Simulation summary

Crystal	System	Theory	Remark	Result
amorphous In-Ga mixed oxide with a molar In-to-Ga ratio of 1:2	Ga atom (bonded to 5 O at 1.90 to 2.00 Å), no defects, quench #3	LAK on r²SCAN geometries	such values missed their lab check; a learned potential made the glass	⁷¹Ga quadrupolar coupling constant C_Q 13.6 MHz
a-InGaZnO (In:Ga:Zn = 1:4:1)	Ga atom (bonded to 4 O; 2.15 Å from the defect) at an O vacancy (charge +2; the missing O was bonded to 1 Ga and 2 Zn; nearest metals Ga at 2.2 Å, Zn at 2.4 Å, Zn at 2.6 Å, Ga at 3.2 Å and Ga at 3.5 Å)	HSE06 on r²SCAN geometries	such values missed their lab check; a learned potential made the glass; includes a lasting rearrangement of the glass	⁷¹Ga quadrupolar coupling constant C_Q 43.7 MHz
amorphous Ga-Zn oxide (Ga:Zn = 2:1)	Ga atom (bonded to 4 O; 3.34 Å from the defect) at interstitial H (charge -1; as a hydroxyl; nearest metals Ga at 2.5 Å, Ga at 2.7 Å, Ga at 3.1 Å, Ga at 3.3 Å and Ga at 3.3 Å)	LAK on r²SCAN geometries	such values missed their lab check; a learned potential made the glass; metals trap two of the electrons; includes a lasting rearrangement of the glass	⁷¹Ga quadrupolar coupling constant C_Q 14.1 MHz
amorphous Ga2O3	Ga atom (bonded to 5 O; 3.25 Å from the defect) at an O vacancy (charge 0; the missing O was bonded to 3 Ga; nearest metals Ga at 1.7 Å, Ga at 1.7 Å, Ga at 2.1 Å, Ga at 3.1 Å and Ga at 3.2 Å)	r2SCAN meta-GGA	such values missed their lab check; a learned potential made the glass	⁷¹Ga quadrupolar coupling constant C_Q 18.0 MHz; EFG asymmetry parameter η 0.03